DFT results

The (0001) surface of Zr2GaC [P63/mmc] (slab: large) was studied in r2SCAN, where its DFT-r2SCAN adsorption energy of atomic hydrogen equals -1.55 eV.

the (331) Bi2Pt2O7 surface [Fd-3m, No. 227] was studied in r2SCAN (remark: may be polar), where its γ_surf equals 1.09 J m-2.

the (010) Cd2SnO4 surface [Pbam, No. 55] was studied in r2SCAN, where its H adsorption energy at an anion site equals -0.49 eV.

Within r2SCAN, an interstitial Zn atom (Zn_{i}) in SrLaNi8B2 [P6/mmm, No. 191] is found to have a change in total magnetic moment of the cell on adding one Zn atom of 0.00 μB.

Within r2SCAN, YPd2In [Fm-3m] is found to have an incompressibility of 114 GPa.

LiGa(CO3)2 [R-3] was studied in the study of doping limits (r2SCAN+rVV10, against HSE06's band edges), where its n-type doping limit below the CBM equals 1.58 eV and its EF − EV at the p-type doping limit equals 1.51 eV.

the (100) Th3Sn2N2 surface [C2/m, No. 12] was studied in r2SCAN+rVV10, where its γ_surf equals 1.35 J m-2.

Within r2SCAN, the (011) Ga2Ti2O7 surface [P21/c, No. 14] is found to have a γ_surf of 1.01 J m-2.

Within r2SCAN, OsPt15Si8 [F-43m, No. 216] is found to have an elastic shear modulus of 72 GPa and a tensile modulus of 196 GPa.

Ni31Ir [I4/mmm, No. 139] was studied in r2SCAN, where its crystallographic density Dx equals 9.79 g/cm^3, its energy above the lowest-energy combination of other phases equals 2 meV atom⁻¹, its energy of cohesion equals 4.73 eV per atom and its density of states at the Fermi level equals 1.13 per eV per atom.

Within band alignment in G0W0 (on r2SCAN's bands), the (010) LiGaO2 surface [Pna21, No. 33] is found to have an E_vac − E_VBM at the G0W0 level of 8.87 eV and an EA (G0W0, most stable surface) of 2.65 eV.

Within a search for surface states (r2SCAN+rVV10, from the crystal's gap and with no slab), Sb8Te9 [R-3m] (remark: with no slab calculated) is found to have a computed Eg(surface, semilocal) of 0.00 eV.